Simulation summary

- (0001)-oriented MgPdUO6 surface (P312): DFT-r2SCAN ionisation energy 8.02 eV
- (110)-oriented garnet Y3Fe3Sc2O12 surface: r²SCAN+U ionisation energy 4.30 eV
- SmScO3 (Pnma), (112) surface: DFT-r2SCAN (remark: 4f levels left out) ionisation energy 6.36 eV
- MgZnAlO2(BO3) (Pbam), (201) surface: DFT-PBEsol ionisation energy 5.56 eV
- Sb2AsSe2 (C2/m), (20-1) surface: r²SCAN+D4 ionisation energy 4.42 eV
- (001)-oriented Tl2Zn3S4 surface (Ibam): DFT-r2SCAN ionisation energy 4.49 eV
- (001)-oriented YCuI4 surface (P4/nbm): r²SCAN+D4 ionisation energy 5.65 eV
- TiVO4(OH) (P2_1/c), (100) slab: r²SCAN+U+rVV10 ionisation energy 8.06 eV
- MgZn2SnPN5 (P21), (10-2) surface: r²SCAN+rVV10 ionisation energy 4.83 eV
- (001)-oriented MgSb2S4 surface (Pnma): DFT-r2SCAN ionisation energy 6.18 eV
- (001)-oriented LiYSnWO6 surface (P2_1): DFT-r2SCAN ionisation energy 5.18 eV
- (010)-oriented Al39HfN40 surface (Cm): DFT-r2SCAN ionisation energy 3.36 eV